r2SCAN+rVV10 predicts that a surface W atom (bonded to 10 W, and to C of the adsorbate; 0.1 Å above the adsorbate-free surface's top heavy atom) beside intact adsorbed 1,3-dimethylimidazol-2-ylidene on bare W(110) surface (areal coverage of 0.88 per square nanometer) has a W-W bond length (min) of 2.68 Å, a longest W–W bond of 3.21 Å and a W–C bond length to the adsorbate of 2.11 Å.